Formula; System; Functional; Remark; Result
elementary step N2H4* → NH2NH* + H* on Cl-covered Rh(111) with 4.0 preadsorbed Cl atoms per nm²; periodic surface cell of 1.01 square nanometres; r²SCAN+rVV10//rev-vdW-DF2; "the same calculation in rev-vdW-DF2 missed its lab check on clean surfaces' barriers; any barrier to entering the layer is left out; the slab's lower magnetic state isn't used"; transition-state energy referenced to the vapor-phase reactant -0.79 eV
the reaction Ru(EtCp)2* → Ru(cyclo[C(CHCH3)CHCHCHCH])(EtCp)* + H* on Ru(0001) precovered with 0.6 (EtCp) per nm²; 1.59 nm² cell; rev-vdW-DF2; "this method missed its lab check on clean surfaces' barriers; any barrier to entering the layer is left out"; transition-state energy referenced to the vapor-phase reactant -0.79 eV
the reaction Al(acac)I2* → Al(acac)I* + I* on Al/Co-terminated CoAl(110); acac: acetylacetonate; optB88-vdW//rev-vdW-DF2; "the same calculation in rev-vdW-DF2 missed its lab check; the barrier may be far too high, as the path may not begin at the reactant's lowest pose"; transition-state energy referenced to the vapor-phase reactant -2.20 eV
surface reaction SiI3N(C(CH3)(NCH3))(CH3)(ads) → Me-amd(ads) + SiI3(ads) on RhSi(011) (MnP structure, Si termination, b < a < c); Me-amd: N,N'-dimethylacetamidinate; rev-vdW-DF2; "this method missed its lab check; only an estimate, as no saddle converged; a reactant or product has no intact minimum; further bonds break past the saddle"; transition-state energy referenced to the vapor-phase reactant -0.95 eV
reaction Ti(N(CH3)2)3(Cp)* → Ti(CH3NCH2)(N(CH3)2)2(Cp)* + H* on Si-terminated TiSi(210) (axes b < c < a); -; RPBE//rev-vdW-DF2; -; transition-state energy referenced to the vapor-phase reactant 1.72 eV
dissociation of adsorbed SiBr3I into SiBr2I* and Br* on Si-terminated t-WSi2(112) (tetragonal); -; RPBE//rev-vdW-DF2; "the barrier may be far too high, as the path may not begin at the reactant's lowest pose; the saddle is mainly another motion than the bond's breaking"; transition-state energy referenced to the vapor-phase reactant 0.58 eV
dissociation of adsorbed AlH(CH3)2 into adsorbed AlH(CH3) and CH3 on mixed Al/Sc-terminated Al3Sc(111) precovered with 16.4 aluminum atoms per nm²; periodic surface cell of 1.16 square nanometres; rev-vdW-DF2; "this method missed its lab check on clean surfaces' barriers; the surface itself rearranges; counts from the reactant's rearranged layer"; "transition-state energy referenced to the vapor-phase reactant -1.08 eV; difference in gas-referenced transition-state energy between the covered and clean surfaces (covered − clean) 0.09 eV"
reaction Ir(EtCp)(chd)* → Ir(cyclo[C(CHCH3)CHCHCHCH])(chd)* + H* on Ir(111) precovered with 5.0 O per nm²; 1.61 nm² cell, chd: 1,3-cyclohexadiene; RPBE//rev-vdW-DF2; any barrier to entering the layer is left out; transition-state energy referenced to the vapor-phase reactant 1.36 eV
Cl–H bond cleavage (HCl* → Cl* + H*) on the N-covered (9.7 atoms/nm²) Si termination of tetragonal MoSi2(112); periodic surface cell of 1.24 square nanometres; r²SCAN+rVV10//rev-vdW-DF2; "the same calculation in rev-vdW-DF2 missed its lab check on clean surfaces' barriers; the layer has a lower arrangement that the search missed; the barrier may be too high, as the path starts above the reactants' lowest state; the surface itself rearranges; may include a further rebuilding of the surface"; "transition-state energy referenced to the vapor-phase reactant 0.21 eV; difference in gas-referenced transition-state energy between the covered and clean surfaces (covered − clean) 0.26 eV"
reaction TiCpCl3* → Ti(cyclo[CCHCHCHCH])Cl3* + H* on Si-terminated C54-TiSi2(111) precovered with 8.8 Cl per nm²; periodic surface cell of 1.36 square nanometres; optB88-vdW//rev-vdW-DF2; "the same calculation in rev-vdW-DF2 missed its lab check on clean surfaces' barriers; the barrier may be too high, as the path starts above the reactants' lowest state; the surface itself rearranges; counts from the reactant's rearranged layer; the top may be too high, as its layer is in a higher form than the reactant's; the search may have missed a lower arrangement of the layer; may include a further rebuilding of the surface"; "transition-state energy referenced to the vapor-phase reactant 1.78 eV; difference in gas-referenced transition-state energy between the covered and clean surfaces (covered − clean) 1.45 eV"
elementary step H2O* → OH* + H* on Br-covered Mo(110) with 6.2 preadsorbed Br atoms per nm²; periodic surface cell of 1.12 square nanometres; optB88-vdW//rev-vdW-DF2; "the same calculation in rev-vdW-DF2 missed its lab check on clean surfaces' barriers; any barrier to entering the layer is left out"; transition-state energy referenced to the vapor-phase reactant -0.07 eV
the reaction SiClI3* → SiI3* + Cl* on Si-terminated PtSi(011) (axes b < a < c); -; r²SCAN+rVV10//rev-vdW-DF2; "the same calculation in rev-vdW-DF2 missed its lab check; the path may rise further; it probably has a faster way to split; only an estimate, as no saddle converged"; transition-state energy referenced to the vapor-phase reactant -0.72 eV
surface dissociation step AlHF2* + * → AlF2* + H* on Al/Ir-terminated IrAl(110); -; rev-vdW-DF2; this method missed its lab check; transition-state energy referenced to the vapor-phase reactant -2.85 eV
θ-CuAl2(001), Al-terminated: cyclo[CH2CH2CH2CH2CH2]* → cyclo[CH2CH2CH2CH2CH]* + H*; -; RPBE//rev-vdW-DF2; -; transition-state energy referenced to the vapor-phase reactant 1.63 eV
the reaction SiClF3* → SiClF2* + F* on Ni/Si-terminated NiSi(010) (axes b < a < c); -; RPBE//rev-vdW-DF2; -; transition-state energy referenced to the vapor-phase reactant 1.19 eV
H2O* dissociation into OH* and H* on Al-terminated RuAl(100) with 20.5 preadsorbed O atoms per nm²; periodic surface cell of 1.07 square nanometres; rev-vdW-DF2; "this method missed its lab check on clean surfaces' barriers; the layer has a lower arrangement that the search missed; the barrier may be too high, as the path starts above the reactants' lowest state; the surface itself rearranges; the layer rearranges into a higher form than its reference, and a lower one may exist; may include a further rebuilding of the surface"; "transition-state energy referenced to the vapor-phase reactant 0.91 eV; difference in gas-referenced transition-state energy between the covered and clean surfaces (covered − clean) 1.14 eV"
bond scission of adsorbed SiCl3CH3 that gives CH3* and SiCl3* on the Si-terminated (111) surface of CoSi2; -; RPBE//rev-vdW-DF2; a structure isn't fully relaxed; transition-state energy referenced to the vapor-phase reactant 2.16 eV
surface dissociation step AlCl2I* + * → AlClI* + Cl* on Al/Ni-terminated NiAl(110); -; optB88-vdW//rev-vdW-DF2; the same calculation in rev-vdW-DF2 missed its lab check; transition-state energy referenced to the vapor-phase reactant -1.37 eV
reaction AlH2I(a) → AlH2(a) + I(a) on Al-terminated γ-TiAl(110); -; RPBE//rev-vdW-DF2; -; transition-state energy referenced to the vapor-phase reactant -1.29 eV
the reaction AlH2I* → AlH2* + I* on Al/Rh-terminated RhAl(110); -; r²SCAN+rVV10//rev-vdW-DF2; "the same calculation in rev-vdW-DF2 missed its lab check; the barrier may be far too high, as the path may not begin at the reactant's lowest pose; the saddle is mainly another motion than the bond's breaking"; transition-state energy referenced to the vapor-phase reactant -2.93 eV
dissociation of adsorbed SiCl3CH3 into adsorbed SiCl2CH3 and Cl on W(110); -; RPBE//rev-vdW-DF2; -; transition-state energy referenced to the vapor-phase reactant 0.83 eV
reaction Co(iPr-amd)2* → Co(iPr-amd)* + iPr-amd* on Co(0001); iPr-amd: N,N'-diisopropylacetamidinate; RPBE//rev-vdW-DF2; "may be bound too weakly, as this method favours another spin; DFT didn't follow the whole path"; transition-state energy referenced to the vapor-phase reactant 2.32 eV
SiCl3OC(CH3)(CHC(CH3)(O))(a) fragmentation to acac(a) + SiCl3(a) on (011)-oriented IrSi with a terminating layer of Si (axes chosen so that b < a < c); acac: acetylacetonate; r²SCAN+rVV10//rev-vdW-DF2; the same calculation in rev-vdW-DF2 missed its lab check; transition-state energy referenced to the vapor-phase reactant -0.76 eV
the reaction SiI3N(C(CH3)(NCH3))(CH3)* → Me-amd* + SiI3* on Si-terminated NiSi2(111); Me-amd: N,N'-dimethylacetamidinate; RPBE//rev-vdW-DF2; only an estimate, as no saddle converged; transition-state energy referenced to the vapor-phase reactant 1.12 eV